Computed values

Within r2SCAN+D3(BJ), Cu₂Na₃KAs₂ [Pm, monoclinic] is found to have a formation energy of -0.44 eV per atom.